Within PBEsol+D3, the (100) facet of KH2N [#138] (9.9 Å slab) is found to have an ionization potential of 3.58 eV.
The (010) facet of Ti2N2O [#9] (10.2 Å slab) was studied in LDA, where its ionization potential equals 6.66 eV.
The (010) facet of Li3Ga2AlO6 [#12] (8.6 Å slab) was studied in HSE06@PBE, where its ionization potential equals 7.09 eV.
The (11-20) surface of MgAl2N2 [R-3m] (9.1 Å film) was studied in HSE, where its ionization potential equals 4.39 eV.
Within HSE06@PBE, the (0001) facet of α-gallium(III) oxide [#167] (11.2 Å slab) is found to have an ionization potential of 8.21 eV.
Within PBEsol+D3, a 2D slab of Ga2TeSe [#160] (N = 2 layers) (remark: doubtful) is found to have an ionization potential of 4.65 eV.
Within GGA-PBEsol, the (001) facet of zirconium titanate [#13] (10.2 Å slab) is found to have an ionization potential of 6.15 eV.
Within HSE06@PBE, the (100) facet of SiGeO4 [#113] (6.5 Å slab) is found to have an ionization potential of 9.84 eV.
The (10-10) facet of 4H-silicon carbide (H-capped slab of thickness 10.7 Å) was studied in HSE06@PBE, where its ionization potential equals 5.61 eV.
Within LDA, a 2D slab of gallium germanium telluride is found to have an ionization potential of 5.21 eV.
Within GGA-PBE, the (001) facet of epsilon-bismuth(III) oxide [#56] (11.2 Å slab) is found to have an ionization potential of 5.53 eV.
Within GGA-PBEsol, the (100) facet of PbCd2S3 [#44] (4.2 Å slab) is found to have an ionization potential of 5.60 eV.
The (110) facet of cubic CsO4Cl (11.4 Å slab) was studied in PBE+D3(BJ) (remark: doubtful: the cells may differ in a second way, such as a distortion that only some of them made, so their differences needn't come from the stated change), where its ionization potential equals 6.65 eV.
Within PBE+D4, the (11-20) surface of HgCdSe2 [P3m1] (8.8 Å film) is found to have an ionization potential of 5.60 eV.
Within GGA-PBEsol, the (11-20) facet of ScAlN2 [#156] (5.0 Å slab) is found to have an ionization potential of 4.34 eV.
A film with its surfaces parallel to the (110) planes of indium(III) arsenide (around 13 angstroms thick, outermost arsenic swapped out for phosphorus) was studied in GGA-PBEsol, where its ionization potential equals 4.98 eV.
The (010) facet of SnSiO4 [#18] (9.8 Å slab) was studied in WC, where its ionization potential equals 6.90 eV.
Within HSE, the (010) surface of Mg2CdHg2S2Te3 [Cm] (8.7 Å film) is found to have an ionization potential of 6.13 eV.
Within PBE0@PBE, the (001) surface of MgTa2O6 [P42/mnm] (13.8 Å film) is found to have an ionization potential of 9.12 eV.
Within r²SCAN, the (100) facet of TiCrO4 [#31] (7.3 Å slab) is found to have an ionization potential of 6.08 eV.
Within rVV10, the (10-10) facet of aluminum nitride (13.5 Å slab) is found to have an ionization potential of 5.79 eV. Measurements on AlN (P63mc) find an ionisation energy of 9.5 eV (air-exposed epitaxial film, unchanged after sputter and anneal, synchrotron ARUPS).
The (110) facet of rocksalt strontia [#225] (7.2 Å slab) was studied in GGA-PBE, where its ionization potential equals 3.16 eV.
A sheet of Al3In2GaSe6 was studied in PBE0@PBE (remark: doubtful), where its ionization potential equals 6.52 eV.
A sheet of PbSe was studied in HSE (remark: doubtful), where its ionization potential equals 6.93 eV.